Simulation summary

| Formula | Symmetry | Case | Method | Remark | Result |
|---|---|---|---|---|---|
| MoOBr2Cl2 | P1 | - | r2SCAN+D3(BJ) | - | average volume per atom 24.7 Å3/atom |
| Ba4SeS2Te | Pmmm | - | r²SCAN | without LO-TO splitting | highest optical phonon frequency at Γ 195 cm⁻¹ |
| KRhSe2 | R3m | +3% biaxial strain in the (0001) plane | PBEsol | - | lowest zone-center optical phonon frequency (negative if imaginary) 96.51 cm⁻¹ |
| Zn2OS | Pmmn | - | PBEsol | - | one-third of the trace of the high-frequency dielectric tensor 7.781; long-wavelength index of refraction (isotropic average) 2.789 |
| HfZr3Cu2 | P4mm | - | PET-OMAD-S (machine-learned potential) | - | average volume per atom 18.6 Å3/atom |
| BaSrAgBi | F-43m | +4.5% biaxial strain in the (111) plane | PET-OMAD-S (machine-learned potential) | - | lowest zone-center optical phonon frequency (negative if imaginary) 31.08 cm⁻¹ |
| SnGeSi2O8 | Cmm2 | - | r²SCAN | - | average volume per atom 9.2 Å3/atom |
| TiRu2AgAl2 | Cmmm | on the lattice of TiRu2RhAl2 | r²SCAN | - | N(E) within ~0.2 eV of E_F 0.527 states/eV per atom; intraband plasma frequency ω_p (isotropic average) 4.442 eV; directionally averaged resistivity–mean free path product 11.51 10⁻¹⁶ Ω m² |
| Pt7Ni | Fm-3m | - | rMS-RPBEl | - | average volume per atom 14.5 Å3/atom |
| Lu2GaAl2N5 | I-4m2 | - | PBEsol | - | static dielectric constant 10.9 |
| Al3AsSb2 | P3m1 | -1.6% biaxial strain in the (0001) plane | HSE06 | - | theoretical energy gap 1.19 eV |
| Zr4InB2S | P-6m2 | - | HSE06 | - | theoretical energy gap 0.00 eV |